Computed values

Compound & System & Theory & Remark & Quadrupole coupling C_Q of ¹⁷O [MHz] \\
\hline
amorphous InGaO_x (In/Ga = 1/2) & O atom (bonded to 2 In and 1 Ga; 2.36 Å from the defect) at an O vacancy with one H 2.7 Å away (charge -1; as H on metal; the missing O was bonded to 1 In and 2 Ga; the metals nearest to the vacant site are Ga at 0.8 Å, In at 2.3 Å, Ga at 2.8 Å, Ga at 3.2 Å and Ga at 3.5 Å) & LAK on r²SCAN geometries & such values missed their lab check; a learned potential made the glass; metals trap two of the electrons, and in HSE06 such forms are almost never as stable as charge +1 & 3.42 \\